With DFT (r2SCAN), we obtain for Y3RhAu2Zn3 [P-62m] an yttrium 4d occupation number per atom of 2.3, a DOS-weighted average of E − E_F over occupied Y 4d states of -2.53 eV, a rhodium 4d occupation number per atom of 8.7, a DOS-weighted average of E − E_F over occupied Rh 4d states of -2.36 eV, a gold 5d occupation number per atom of 9.6 and a DOS-weighted average of E − E_F over occupied Au 5d states of -5.38 eV.

With r²SCAN+rVV10, we obtain for orthorhombic CaVSb3 [#57] an average QTAIM charge of Ca of 1.40 e, an average QTAIM charge of V of 0.89 e and an average QTAIM charge of Sb of -0.76 e.

With DFT (r2SCAN), we obtain for NiCu3 [Cmmm] a bulk modulus K of 181 GPa.

With DFT (r2SCAN), we obtain for monoclinic TeSe3O9 [#9] a shear modulus G of 19.3 GPa, a Young's modulus (Y) of 44.7 GPa, a Poisson's ratio of 0.16, a theoretical density of 4.37 g/cc, a bulk modulus of 19.9 GPa and a universal elastic anisotropy index of 1.6.

Calculations on hexagonal Y3Rh9Sn3As2 [#189] with DFT (r2SCAN) yield a mean imaginary part of the interband dielectric function from 800 to 2500 nm of 32.

Calculations on monoclinic Pd6AuIn [#12] with DFT (r2SCAN) yield a Fermi-level density of states of 0.63 per eV per atom.

Calculations on tetragonal SrCaPbCl6 [#102] with r²SCAN + SOC yield a valence-band spin splitting of 0.00 meV, a conduction-band spin splitting Δ_c of 0.00 meV and a CB spin-splitting coefficient α of 0.08 eV Å.

With r²SCAN+U shifted to the HSE06 gap, we obtain for NiVAsO6 [P-31c] a real part of the refractive index at 589 nm with the electric field perpendicular to c of 2.72 and a refractive index at 589 nm for light polarized along c of 2.53.

Calculations on Ba4Eu4Zn3PtO15 [P63mc] with DFT (r2SCAN) yield a magnitude of m_s(Eu) with SOC of 5.99 Bohr magnetons and a net spin magnetisation including spin-orbit coupling of 23.96 μB per formula unit.

Calculations on C12H6N4O2S [P-1] with r²SCAN+rVV10 shifted to the HSE06 gap yield a zero-frequency electronic refractive index of 1.98, an electronic dielectric constant of 3.92, a refractive index n (λ = 589 nm) of 2.13, an optical anisotropy Δn in the long-wavelength limit of 0.654, an optical birefringence at 589 nm of 0.821 and a direct-transition absorption onset at α = 1 × 10⁴ cm⁻¹ of 2.42 eV.

Calculations on Zr4BiSbAs2 [P-6m2] with DFT (r2SCAN) yield an unscreened Drude plasma energy of 2.36 eV, a minimum Drude plasma frequency over polarization directions of 1.99 eV, a lowest volume plasmon energy E_p of 17.71 eV, a solar absorptance of an opaque sample of 48 %, a fraction of daylight transmitted by a 10-nm-thick film of 26 % and a width of the hyperbolic frequency range of 0.00 eV.

With DFT (r2SCAN), we obtain for hexagonal Sc4P3Te [#194] a scandium 3d occupation number per atom of 1.8, a phosphorus 3p occupation number per atom of 4.1, a DOS-weighted average of E − E_F over occupied P 3p states of -3.22 eV, a tellurium 5s occupation number per atom of 1.7, a DOS-weighted average of E − E_F over occupied Te 5s states of -12.26 eV and a tellurium 5p occupation number per atom of 4.6.

Calculations on monoclinic WRh2Pd4 [#12] with DFT (r2SCAN) yield a bulk resistivity times mean free path along the axis where the product is largest of 13.0 ×10⁻¹⁶ Ω m².

Calculations on monoclinic Ca2Cu(PO4)2 [#12] with r²SCAN+U yield an atomic volume of 12.8 Å^3/atom.

Calculations on TiNbP [Pnma] with DFT (r2SCAN) yield a C44 of 112 GPa, a C55 of 81.4 GPa and a C66 of 126 GPa.

With DFT (r2SCAN), we obtain for hexagonal Sr2IrGa3 [#194] a mean imaginary part of the interband dielectric function from 800 to 2500 nm of 27.

Calculations on monoclinic Cs2PuV3F12 [#12] with hybrid DFT (HSE06) yield a calculated bandgap energy of 0.00 eV.

With r²SCAN+rVV10, we obtain for orthorhombic La3As2Se [#71] an ω_p of 3.63 eV, an RMS Fermi velocity of 6.91 ×10⁵ m/s, a product of electrical resistivity ρ and carrier mean free path λ of 26.2 ×10⁻¹⁶ Ω m², a lowest plasma frequency ω_p of 3.37 eV, a plasma frequency along the direction where it is highest of 3.76 eV and a ρλ along the most favorable axis of 24.8 ×10⁻¹⁶ Ω m².

Calculations on monoclinic C2H10F7N2Ta [#15] with r²SCAN+rVV10 yield a shear modulus G of 8.6 GPa, a Young's modulus (Y) of 22.9 GPa, a Poisson's ratio of 0.34, a theoretical density of 3.11 g/cc, a bulk modulus of 22.4 GPa and a universal elastic anisotropy index of 4.0.

Calculations on cubic Ta6CrAl [#200] with DFT (r2SCAN) yield a Ta-5d N(E_F) per eV per Ta atom of 0.71, a Cr-3d N(E_F) per eV per Cr atom of 0.55 and an Al-3p N(E_F) per eV per Al atom of 0.14.

Calculations on monoclinic AuSn4Sb2 [#12] with r²SCAN+rVV10 yield an imaginary part of the interband dielectric function at 0.5 eV of 47, an imaginary part of the interband dielectric function at 0.75 eV of 37, an imaginary part of the interband dielectric function at 1 eV of 41, an imaginary part of the interband dielectric function at 1.25 eV of 35, an imaginary part of the interband dielectric function at 1.5 eV of 32 and an imaginary part of the interband dielectric function at 2 eV of 24.

Calculations on rhombohedral NpHO [#166] with DFT (r2SCAN) yield a density of states effective mass for electrons of 4.7 m_e, a 300 K effective density of conduction-band states N_C of 2.5e+20 per cm³, a separation between the lowest conduction band and the next one of the same spin of 0.00 eV, a hole effective mass of 5.3 m_e, a m_h* (DOS) of 12 m_e and an effective density of states for holes at T = 300 K of 1e+21 per cm³.

Calculations on triclinic C16H10Fe4O12S4 [#2] with r²SCAN+rVV10 yield an effective mass of electrons at an angle of 20° to the normal of the (100) plane of 13 m_e and an electron effective mass at 12° from [01−1] of 21 m_e.

Calculations on V2Ni6Rh [C2/m] with DFT (r2SCAN) yield a reflectivity at 450 nm of 71 %, a reflectivity at 550 nm of 71 %, a reflectivity at 633 nm of 69 % and a reflectivity at 650 nm of 69 %.